Computed values

We ran DFT (PBEsol) on a lone Si ad-atom on Rh(110) and found that its d(ad–Rh), shortest, most stable site is 2.32 Å, its elevation above the unadsorbed surface's outermost atom at the energetically lowest site is 1.00 Å, its Bader charge in the most favourable adsorption site is 0.62 e and its size of the adatom's Hirshfeld spin moment at its lowest-energy binding site is 0.00 μ_B. We ran r2SCAN molecular dynamics on a primary knock-on boron atom in BN (boron nitride) (space group F-43m) (struck atom bonded to 4 N, 27.1 eV transferred, single event, 184 atoms per cell, 0 K, initial momentum ~3° off [110] and 38° off the direction to a bonded atom, B lying 2.5 Å downrange at a lateral offset of 0.1 Å) and found that its PKA displacement at t = 2.05 fs is 0.44 Å, its PKA displacement at t = 3.08 fs is 0.65 Å, its PKA displacement at t = 4.72 fs is 0.94 Å, its PKA displacement at t = 7.25 fs is 1.31 Å, its PKA displacement at t = 10.2 fs is 1.63 Å and its PKA displacement at t = 15.08 fs is 1.98 Å. When [In(C3H4N2)2(H2O)4]^3+ + C3H4N2 <=> [In(C3H4N2)3(H2O)3]^3+ + H2O (aqueous) (ligand, in any protonation state: imidazole) is calculated with LC-ωPBE-D3(BJ)/SMD//B3LYP-D4 with no outer waters (remark: the same calculation in ωB97M-V/SMD missed its lab check; the method's mean absolute error on like measurements is 10.4 log units), the binding constant expressed as log10 K at 25 °C is 6.6. When (CH3)2NNH2* → N(CH3)2* + NH2* on Mo(110) precovered with 5.3 Br atoms/nm² (slab cell with a surface area of 1.12 nm²) is calculated with rev-vdW-DF2 (remark: this method missed its lab check on clean surfaces' barriers; the layer rearranges into a higher form than its reference, and a lower one may exist), the activation energy from the adsorbed reactant is 0.44 eV and the change in transition-state energy from the clean surface, with both energies relative to the gas is 0.77 eV. We ran DLPNO-CCSD(T)/CBS//B3LYP-D4 plus ωB97M-V/SMD solvation on Si-F hydrolysis (aq., HF-assisted, SiH(SiH3)2-F cluster for post-halogen-etch Si) (direct mechanism with no adduct intermediate, 3 additional explicit waters, etchant concentration 1 mol/L) (remark: this method missed its lab check) and found that its product-complex free energy at 25 °C, referenced to the free reactants is 50.6 kJ/mol. When the decomposition of chemisorbed or physisorbed CHNH2 to surface-bound CNH2 and H on Co/Si-terminated CoSi2(110) is calculated with harmonic transition-state theory on optB88-vdW//rev-vdW-DF2 (remark: the same calculation in rev-vdW-DF2 missed its lab check on barriers), the log10(k_f/s⁻¹) at 200 °C is 4.6, the log10(k_f/s⁻¹) at 300 °C is 6.2, the log10(k_f/s⁻¹) at 400 °C is 7.4 and the log10(k_rev/s⁻¹) at 300 °C, per site at unit coverages is 8.8. We ran RPBE ΔSCF on r2SCAN+rVV10 geometries on a surface Pt atom (bonded to 9 Pt, and to Si of the adsorbate; 0.1 Å above the adsorbate-free surface's top heavy atom) beside reacted Si2H6 (split into 2 × SiH (on Pt) and 4 × H (on Pt)) on bare Pt(111) surface (0.94 nm⁻² coverage) (remark: its lab check passed, but had no case like this; other products may be lower) and found that its binding energy of the Pt 4f7/2 photoemission line (zero at the Fermi level, calibrated using one measured line) is 71.42 eV and its XPS chemical shift of Pt 4f7/2 from the substrate component is 0.36 eV. When the band of the rock of NH2 bonded to Si (the lower in wavenumber of 2 such; 2 modes per cell) at the reacting site after the step Ru(dmbd)(CO)3 → Ru(dmbd)(CO)2* + CO (dmbd = 2,3-dimethylbutadiene) on (0001) surface of β-Si3N4 bearing 6.0 NH2 and 6.0 NH per square nanometer (1.5 nm² per periodic cell) is calculated with rev-vdW-DF2 (remark: not checked against measurements; the product may have lower forms), the out-of-plane IR intensity per cell is 8.8 km/mol. When Cu3 Sn1 (space group Pmmn) (D0a, b < c < a, uniaxial tension along [100], other stresses relaxed) is calculated with DFT (PBEsol) (remark: the same calculation in r2SCAN missed its lab check), the theoretical tensile strength, taken at the first true-stress peak is 6.16 GPa. We ran HISS on an extra H atom placed interstitially in amorphous In-Ga-Sn-Zn oxide with In:Ga:Sn:Zn = 2:1:1:2 (realization no. 3 of the 145-atom cell) (remark: a learned potential made the glass; not checked against measurements) and found that its conduction band minimum minus the (+1/-1) transition level from the lowest formation energy over sites in each charge state (only the hydride included for -1) is -0.39 eV and its E_c − E(+1/-1), lowest-energy site for each charge state is 0.04 eV. When an isolated Ir atom dissolved in a-SiOC (9% C, no H) (charge q = 0, average of all cells) is calculated with DD-PBE0 on r2SCAN geometries (remark: not checked against measurements; the glass is a bond-switching model), the barrier for 10 Å migration out of its deepest site is 2.56 eV. When the recoil ejection of H from the surface of non-crystalline HfO2 carrying OH at 6.7 nm⁻² (outward normal impulse on an outermost hydrogen atom bound to 1 surface oxygen atom, 1.19 nm² simulation cell at 0 K) is calculated with r2SCAN molecular dynamics (remark: not checked against measurements; a weaker kick sends it skimming sideways, and might free it in the end; a learned potential made the glass; from the kinematics of one elastic head-on hit from behind, so not a sputtering threshold), the minimum He ion energy needed to transfer the threshold recoil energy is 9.36 eV, the minimum Ne ion energy needed to transfer the threshold recoil energy is 33.2 eV, the minimum Ar ion energy needed to transfer the threshold recoil energy is 62.6 eV, the minimum Kr ion energy needed to transfer the threshold recoil energy is 128 eV, the minimum Xe ion energy needed to transfer the threshold recoil energy is 199 eV and the electron energy at which the maximum energy transfer T_max equals the threshold recoil energy is 2.76 keV. When the reaction CF4* → CF3* + F* on W(110) is calculated with rev-vdW-DF2 (remark: this method missed its lab check), the activation energy from the adsorbed reactant is 1.17 eV and the E_TS relative to the gas-phase reactant is 1.03 eV. When an O atom (of a hydroxyl; neighbours Ga at 1.91 Å (which has 4 O), Zn at 2.00 Å (4 O), In at 2.47 Å (7 O); H at 0.981 Å; 0.98 Å from the defect) at interstitial H (charge -1; as a hydroxyl; nearest metals Ga at 2.2 Å, Zn at 2.3 Å, In at 2.4 Å, In at 3.0 Å and In at 3.0 Å) in amorphous oxide with a metal composition of In:Ga:Zn = 2:1:1 is calculated with HSE06 on r2SCAN geometries (remark: such values missed their lab check; a learned potential made the glass; it may ionize in a larger cell; metals trap two of the electrons, and in HSE06 such forms are almost never as stable as charge +1), the C_Q (e²qQ/h) of ¹⁷O is -5.41 MHz and the asymmetry parameter of the nuclear quadrupole interaction is 0.32. We ran r2SCAN+rVV10 with HSE06 band edges on interstitial Ar in stibnite Sb2S3 (space group Pnma) (remark: the carriers may be the host's own; a lower state may be missing; a charge may not be stable) and found that its trap level E_t − E_v (0/2-) is 1.57 eV and its trap depth E_c − E_t (0/2-) is 0.26 eV. When Cd_Ga at a perfect a-type screw dislocation in the basal plane in GaN (gallium(III) nitride) (space group P63mc) (Burgers vector 1/3⟨11-20⟩, line along ⟨11-20⟩, core structure: shuffle set, in the middle of a six-membered ring, one defect per 12.7 Å of line) is calculated with DFT (r2SCAN), the shortest interatomic distance to Cd at the core in charge state -1 is 2.21 Å, the Löwdin atomic charge of Cd at the dislocation core (defect charge state -1) is 1.54 e, the core-centre distance of the minimum-energy site, charge -1 is 1.3 Å and the excess Voronoi volume, in the undecorated dislocation core, of the lowest-energy site for defect charge -1 is 2.1 %.